| crystal | system | method | remark | integrated IR absorption intensity per cell, polarised along the surface normal [km/mol] |
|---|---|---|---|---|
| hydroxylated α-cristobalite SiO₂(101) (single silanols, 4.9 OH/nm²) | band of the Hf-O stretch of OH bonded to Hf (mixed with the bend of OH bonded to Hf; the 3rd highest in wavenumber of 3 such; 2 modes per cell) at the reacting site before the step Hf-O-H* + SiCl4 → Hf-O-SiCl3* + HCl (earlier: HfCl4 binds at O-H and loses Cl as HCl, then H2O replaces the grafted group's Cl with OH, releasing HCl (three times)), 1.6 nm² cell | rev-vdW-DF2 | not checked against measurements | 6.2 |